Calculated properties

crystal; space group; case; method; remark; result
cleavage of the Si–O bond in the Al silicate model cluster SiF3-OAl(OH)2(H2O) by aqueous OH⁻; -; 3 additional explicit water molecules, 1 M etchant, associative mechanism; r2SCAN-D4/SMD//B3LYP-D4; "this method missed its lab check; includes the metal's uptake of water; the metal may hold too few waters; forms with a further bridge, which can be much lower, were left out"; "Gibbs energy of the third intermediate relative to the separated reactants (adduct, 25 °C) -74.1 kJ/mol; Gibbs energy of the product complex relative to the separated reactants (25 °C) -66.0 kJ/mol"
gaseous Ru(C20H28) (C20H28 has SMILES CC(C)(C)C([c-]1cccc1)C([c-]1cccc1)C(C)(C)C); -; from the crystal with space group P21212, 2 formula units per primitive cell, an ordered model of a disordered crystal; rev-vdW-DF2; -; "dipole moment 1.36 D; lowest harmonic wavenumber 43 cm-1; mean Ru-C bond length 2.169 Å"
glassy Al3O3N; -; one Ne atom, at the bottleneck of one simulation cell, centered 1.84 Å from the nearest atom of the unperturbed glass, shortest guest–host contact Ne···Al 2.04 Å; rev-vdW-DF2 on r2SCAN+rVV10 geometries; "not checked against measurements; a learned potential made the glass; bonds of the glass change; what the saddle joins is unconfirmed; the barrier is only a lower bound for its path"; "barrier to permeation (highest point of the easiest path through the glass, relative to the free gas) 3.35 eV; barrier to diffusion (highest point of the easiest path through the glass, relative to the lowest site) 2.52 eV"
ferroelectric o-phase (Pca21) Hf0.5Zr0.5O2 (001) layer between two grounded W (110) contacts; -; film of 8 cation layers, cation-ordered alloy, lattice-matched bcc W, sharp interfaces and one domain, cubic fluorite as the P = 0 reference, first metal plane of the top electrode made of Pt, P down, away from the top interface; r2SCAN+rVV10; "not checked against measurements; an electrode reconstructed"; out-of-plane polarization in the film's middle as a share of the bulk's 96 %
diffusion of the pair of substitutional S and a vacancy on Si sites along the coincidence interface of Si-terminated NiSi2(111) with Si-terminated 3C-SiC(111); -; 9:13 heterointerface supercell, azimuthal angle 13.9°, misfit strain of 2.9% and 2.9% accommodated in SiC; RPBE; "the same calculation in r2SCAN missed its lab check; an idealized interface"; segregation energy from the same defect in bulk NiSi2 (negative if bound) -0.91 eV
the reaction N2O* → NO* + N* on Mo(110) precovered with 1.7 PhEt per nm²; -; 1.75 nm² cell, PhEt: ethylbenzene; harmonic transition-state theory on rev-vdW-DF2; "this method missed its lab check on clean surfaces' barriers; the search may have missed a lower arrangement of the layer"; "log10 of the backward rate constant in s⁻¹ (300 °C, per site at unit coverages) -10.3; log10 of the reaction probability per collision from the gas (300 °C, if the layer doesn't block it) 0.0"
bare Al(111); -; ordered monolayer of the thiol C6H6S (R-SH → RS* + ½ H2, R = phenyl), 3.63 molecules per nm², 1 per cell; r2SCAN+rVV10 on rev-vdW-DF2 geometries; not checked against measurements; work function of the uncoated surface 4.17 eV
Ru adatom on pseudomorphic 2 ML Ti/Ta(110); -; -; PBEsol; "not checked against measurements; the added element's arrangement is assumed"; barrier for exchange with a surface atom 0.872 eV
bond-cleaving attack of HF, accompanied by H3PO4, on the Si–N bond of the Si3N4 cluster model Si(OH)2F-NHSiH3 in water; -; associative route in 1 M pre-associated etchant with 3 extra explicit solvent waters; ωB97M-V/SMD//B3LYP-D4; this method missed its lab check; "Gibbs energy of the third intermediate relative to the separated reactants (adduct, 25 °C) -17.7 kJ/mol; Gibbs energy of the fourth transition state relative to the separated reactants (Si-N breaks, 25 °C) -4.5 kJ/mol; Gibbs energy of the product complex relative to the separated reactants (25 °C) -47.9 kJ/mol"
initially bare anatase TiO2(001), after replacing 7.0 O per nm² by S; -; reaction O(surface) + H2S(g) → S(surface) + H2O(g), 1.28 nm² cell; RPBE//r2SCAN+rVV10; "not checked against measurements; the starting surface has a lower form"; mean reaction energy (from 5.5 per nm² up to this coverage) 0.47 eV
amorphous In-Ga oxide (In:Ga = 1:5); -; "O atom (bonded to 1 In and 2 Ga; 2.89 Å from the defect) at an O vacancy holding one H (charge -1; as H on metal; the missing O was bonded to 3 Ga; nearest metals Ga at 1.8 Å, Ga at 1.8 Å, Ga at 2.0 Å, Ga at 3.3 Å and Ga at 3.6 Å)"; r2SCAN; "such values missed their lab check; a learned potential made the glass; metals trap two of the electrons, and in HSE06 such forms are almost never as stable as charge +1"; "quadrupole coupling C_Q of ¹⁷O 4.54 MHz; field-gradient asymmetry η 0.37"
addition reaction WOCl4 + HF → W(OH)Cl4F in the gas phase; -; -; PW6B95-D3(BJ)//ωB97X-D3(BJ); not checked against measurements; activation enthalpy at 298 K (from separated reactants, singlet path) 74.2 kJ/mol
vapor-phase oxidative addition (OA) step CuI + CH3OH → CuH(CH3O)I; -; -; transition-state theory with Eckart tunneling on r2SCAN-D4//ωB97X-D3(BJ); "the same calculation in ωB97M-V missed its lab check on rates; needs a change of spin, so may be far slower; may be far slower at low pressure; a path in another spin may be far faster"; "log10 of the rate constant in cm³ molecule⁻¹ s⁻¹ (100 °C, triplet path, high-pressure limit) -39.4; log10 of the rate constant in cm³ molecule⁻¹ s⁻¹ (200 °C, triplet path, high-pressure limit) -33.8; log10 of the rate constant in cm³ molecule⁻¹ s⁻¹ (300 °C, triplet path, high-pressure limit) -30.0; log10 of the rate constant in cm³ molecule⁻¹ s⁻¹ (400 °C, triplet path, high-pressure limit) -27.3"
single Na adatom on 4H-SiC(0001), with one H on each top Si atom; -; -; HSE06+D3(BJ)//r2SCAN+rVV10; "the same calculation in r2SCAN+rVV10 missed its lab check on metal adatoms; the program warned about an electronic state; may depend on the cell and k-mesh"; adsorption energy from the free atom (negative if bound) -0.294 eV
hydroxylated α-Al2O3(0001), with 15.3 bridging OH per nm²; -; "C atom (in a molecule with no bond to the surface; bonded to H and 2 C) of intact adsorbed 2,2,6,6-tetramethyl-3,5-heptanedione (enol), coverage 0.73 per nm²"; HSE06 ΔSCF on r2SCAN+rVV10 geometries; not checked against measurements; core-level C 1s binding-energy shift (relative to C bonded to H and 2 C in gaseous Hthd) -0.32 eV
surface reaction Si3H8(ads) → SiH3SiHSiH3(ads) + H(ads) on Co/Si-terminated CoSi(100) initially covered with PF3 at 4.3 per nm²; -; supercell area of 1.17 nm²; optB88-vdW//rev-vdW-DF2; "the same calculation in rev-vdW-DF2 missed its lab check on clean surfaces' barriers; the clean surface's value is doubtful; further bonds break past the saddle"; energy of the transition state less that on the clean surface, both relative to the gas 3.02 eV
hafnium silicate (HfSiO4); I41/amd; nearest-neighbor Ti_Hf–V_O pair, charge -2, spin 1, about Cs symmetry, nucleus: Si with 3 O at 1.69 to 1.70 Å, 2.85 Å from the atom with the most spin; r2SCAN on HSE06 geometries; -; net spin on the atom (in its Voronoi cell) 0.058 electrons
amorphous Ga-Zn-O with Ga:Zn = 1:2; -; "Zn atom (bonded to 4 O; 3.78 Å from the defect) at an O vacancy (charge +2; the missing O was bonded to 2 Ga and 1 Zn; nearest metals Zn at 2.8 Å, Ga at 2.9 Å, Ga at 3.0 Å, Zn at 3.0 Å and Ga at 3.3 Å)"; r2SCAN; "such values missed their lab check; a learned potential made the glass; includes a lasting rearrangement of the glass"; "quadrupole coupling C_Q of ⁶⁷Zn 26.7 MHz; field-gradient asymmetry η 0.49"
purple plague (AuAl2); Fm-3m; Zr_Al; RPBE on r2SCAN geometries; not checked against measurements; solution energy (against bulk Zr and bulk Al) 0.61 eV
bare amorphous HfO2; -; ligand transfer O* + MoF6 → O-MoF5* + F*, which hands F to a top Hf atom (originally bonded to 5 O), 1.19 nm² cell; RPBE//r2SCAN+rVV10; "not checked against measurements; a barrierless path may exist; a higher saddle may lie on the way; one patch of a glass that a learned potential made; the saddle may be that of another motion"; "activation barrier (from the adsorbed state) -0.08 eV; transition-state energy (relative to the separated reactants) -1.33 eV; reverse barrier 0.45 eV; overall barrier (largest rise from any state to a later one) 0.00 eV"
Al2O3-covered GaN(0001); -; "Ga atom (bonded to 3 N at 1.95 to 1.97 Å and 1 O at 1.96 Å; 5.3 Å from the defect's centre; 0.8 Å into the GaN from the interface at the Ga face (0001) of GaN) at a Ga vacancy (charge 0; spin moment 3 μB; 6.1 Å into the GaN from the interface at the Ga face (0001) of GaN) in a stack"; r2SCAN ΔSCF on HSE06 geometries; "atoms' shifts narrowly missed their lab check; one small model of the interface; the glass has partly ordered; the mean of any spin-split line"; core-level Ga 2p binding-energy shift (relative to the mean line inside the GaN without the defect) 0.36 eV
amorphous In-Zn oxide (In:Zn = 1:2); -; "Zn atom (bonded to 4 O; 3.28 Å from the defect) at interstitial H (charge -1; as H on metal; nearest metals Zn at 1.6 Å, Zn at 1.7 Å, In at 2.8 Å, Zn at 2.8 Å and Zn at 3.3 Å)"; r2SCAN; "not checked against measurements; a learned potential made the glass; usually not the lowest form at this charge; without the cell's charged background, about 0.2 eV higher per unit of positive charge; with the core hole its sign may differ"; "initial-state Zn 1s binding-energy shift (relative to its element's mean in the defect-free film) 0.23 eV; initial-state Zn 1s binding-energy shift (relative to the same atom without the defect) -0.20 eV"
silicon (Si); -; Cl_i, charge 0, spin 1/2, about C2 symmetry, nucleus: Si with 4 Si at 2.34 to 2.36 Å, 5.43 Å from the atom with the most spin, mean of 2 alike; HSE06; "the cell is far too small for this state; sensitive to the k-mesh; the isotropic part lacks core polarization"; "isotropic ²⁹Si hyperfine coupling a -20.0 MHz; axial ²⁹Si hyperfine coupling b (A∥ = a + 2b) -0.81 MHz"
Mo(110)-electrode/monoclinic HfO2(010)/Mo(110)-electrode structure; -; "Mo atom (bonded to 2 O at 2.16 to 2.27 Å and 9 Mo at 2.66 to 3.24 Å; bonded to the added O; in the electrode's outer plane) at interstitial O (1.5 Å outside the electrode's outer plane) in a stack"; PBEsol ΔSCF on r2SCAN geometries; "atoms' shifts narrowly missed their lab check; one small model of the interface"; "core-level Mo 3d binding-energy shift (relative to the same atom without the defect) 0.21 eV; initial-state part of the Mo 3d shift (relative to the same atom without the defect) 0.27 eV; final-state (screening) part of the Mo 3d shift (relative to the same atom without the defect) -0.06 eV"
bond-breaking step CH3CH2OH* → CH3CHOH* + hydrogen adatom on rhodium (111) with a preadsorbed PF3 density of 3.0 nm⁻²; -; supercell area of 1.01 nm²; harmonic transition-state theory on rev-vdW-DF2; "this method missed its lab check on clean surfaces' barriers; any barrier to entering the layer is left out"; log10 of the reaction probability per collision from the gas (300 °C, if the layer doesn't block it) -1.2
(0001) face of beta-Si3N4 bearing 6.0 OH and 6.0 NH species per square nanometre; -; "C atom (in C12H33HfN4; bonded to 3 H and N; C-N 1.45 Å; one of 3 alike) of reacted Hf(NEtMe)4 (turned into C12H33HfN4 (with H from the slab, on O)), coverage 0.67 × 10¹⁴ cm⁻²"; HSE06 ΔSCF on r2SCAN+rVV10 geometries; "its lab check passed, but had no case like this; the surface is metastable, as it has a lower form; other products may be lower"; core-level C 1s binding energy (from the vacuum level of the adsorbate-free surface, calibrated to one measured line) 290.92 eV
magnesium oxide (MgO); -; nearest-neighbor Li_Mg–N_O pair, charge 0, spin 1, about C2v symmetry, nucleus: O with 6 Mg at 2.09 to 2.13 Å, 2.96 Å from the atom with the most spin, mean of 4 alike; HSE06; the sign means little, as η is near 1; "quadrupole coupling eQVzz/h of ¹⁷O -0.52 MHz; field-gradient asymmetry η 1"
the reaction AlCl3* → AlCl2* + Cl* on Al/Ir-terminated IrAl(110) precovered with 2.9 CH2CHCH2 per nm²; -; 1.02 nm² cell; rev-vdW-DF2; "this method missed its lab check on clean surfaces' barriers; the saddle has no imaginary mode on a rigid slab; the clean surface's value is doubtful"; energy of the transition state less that on the clean surface, both relative to the gas -0.16 eV
perovskite-structured KTaO3; -; (111) film at 0% biaxial strain, space group Pm-3m, pseudocubic axes a ≤ b ≤ c; PBEsol; the same calculation in PBEsol on the r2SCAN+rVV10 structure missed its lab check; "optical permittivity along a 5.47; optical permittivity along b 5.47; optical permittivity along c 5.47"
zinc-blende SiGe; -; Cd_Si, an ordered alloy, charge -1, spin 1/2, about Cs symmetry, nucleus: Si with 4 Ge at 2.39 to 2.41 Å, 6.2 Å from the atom with the most spin, mean of 2 alike; r2SCAN on HSE06 geometries; sensitive to the k-mesh; net spin on the atom (in its Voronoi cell) 0.026 electrons
reaction Ru(dmbd)(CO)3* → Ru(dmbd)(CO)2* + CO* on Al-terminated RuAl(100) precovered with 22.3 Ru per nm²; -; 1.61 nm² cell, dmbd: 2,3-dimethylbutadiene; harmonic transition-state theory on r2SCAN+rVV10//rev-vdW-DF2; "the same calculation in rev-vdW-DF2 missed its lab check on clean surfaces' barriers; may include the slab's own magnetism; the search may have missed a lower arrangement of the layer; may be too fast, as any rise to the separated fragments isn't counted"; log10 of the reaction probability per collision from the gas (300 °C) 0.0
the aqueous conversion of [Ce(C4H5NO4)(H2O)6]⁺ (tricapped trigonal prismatic, doublet, ligand bound by 1 amine N and 2 carboxyl O) to [Ce(C4H5NO4)(H2O)5]⁺ (dodecahedral, doublet, ligand bound by 1 amine N and 2 carboxyl O); -; "balanced by liquid water; ligand, in any protonation state: L-aspartate"; PBE0-D3(BJ)/SMD//B3LYP-D4 with no outer waters; not checked against measurements; standard Gibbs energy change at 25 °C -5.6 kJ/mol